First-principles data

When an O atom (bonded to 2 In, 1 Ga and 1 Zn; 1.85 Å from the defect) at interstitial H (charge +1; as a hydroxyl; nearest metals Zn at 2.2 Å, In at 2.6 Å, Ga at 2.7 Å, In at 2.8 Å and Ga at 2.9 Å) in a-InGaZnO4 is calculated with HSE06 on r2SCAN geometries (remark: such values missed their lab check; a learned potential made the glass), the quadrupole coupling C_Q of ¹⁷O is -3.94 MHz.